Computed values

the gas-phase protolysis MoCl5 + HI → MoCl4I + HCl by CCSD(T)//ωB97X-D3(BJ) (remark: the same calculation in ωB97M-V missed its lab check on activation energies; its basis overbinds saddles with such heavy atoms, so the barrier is probably too low) → activation enthalpy at 298 K (from separated reactants, doublet path) 18.6 kJ/mol
gas-phase reaction SiMe2Cl2 + HF → SiMe2FCl + HCl by ωB97M-V//PBE0-D3(BJ) (remark: not checked against measurements; the barrier from the reactants' complex may be much higher) → activation enthalpy at 298 K (one step, from separated reactants) 104.6 kJ/mol, Gibbs energy of activation at 298 K and 1 bar (one step, from separated reactants) 147 kJ/mol, Gibbs energy of activation at 500 K and 1 bar (one step, from separated reactants) 177 kJ/mol, Gibbs energy of activation at 700 K and 1 bar (one step, from separated reactants) 207 kJ/mol
the gas-phase reaction Rh(iPr-amd)3 + H2 → RhH(iPr-amd)2 + HiPr-amd, iPr-amd: N,N'-diisopropylacetamidinato by ωB97M-V//PBE0-D3(BJ) (remark: not checked against measurements; oxidative addition wasn't searched) → activation enthalpy at 298 K (one step, from separated reactants) 121.7 kJ/mol, Gibbs energy of activation at 298 K and 1 bar (one step, from separated reactants) 158 kJ/mol, Gibbs energy of activation at 500 K and 1 bar (one step, from separated reactants) 182 kJ/mol, Gibbs energy of activation at 700 K and 1 bar (one step, from separated reactants) 205 kJ/mol
gas-phase reaction Zn(iPr-amd)(C2H5) → ZnH(iPr-amd) + C2H4, iPr-amd: N,N'-diisopropylacetamidinate by optB88-vdW//PBE0-D3(BJ) (remark: the same calculation in ωB97M-V missed its lab check on main-group barriers) → activation enthalpy at 298 K (one step) 176.3 kJ/mol
abstraction MoF$_{5}$(g) + H(g) → MoF$_{4}$(g) + HF(g) by ωB97M-V//ωB97X-D3(BJ) (remark: this method missed its lab check on activation energies) → activation enthalpy at 298 K (from separated reactants, triplet path) 36.6 kJ/mol
gas-phase oxidative addition WCp2 + SiH4 → WH(SiH3)Cp2 by r²SCAN-D4//ωB97X-D3(BJ) (remark: the same calculation in ωB97M-V missed its lab check on activation energies; spin-contaminated; strong spin-orbit coupling is left out) → activation enthalpy at 298 K (from separated reactants, singlet path) 26.8 kJ/mol
gas-phase reaction OCHNCO → NHCO + CO by PBE0-D3(BJ) (remark: the same calculation in ωB97M-V missed its lab check on main-group barriers) → activation enthalpy at 298 K (one step) 235.3 kJ/mol, activation entropy at 298 K and 1 bar (one step) 20 J/(mol K)
gas-phase reaction HfCpCl3 + Si(NH2)(OSiH3)3 → Hf(NH2)Cl3 + Si(OSiH3)3(cyclo[CHCHCHCHCH]), second reactant: a molecular model of an amino group on oxide; surface modeled: silicon oxynitride by PBE0-D3(BJ)//ωB97X-D3(BJ) (remark: not checked against measurements; the saddle lies below the separated products; another of the model's groups binds in the highest saddle, which may lie too low) → activation enthalpy at 298 K (from separated reactants, singlet path) 93.0 kJ/mol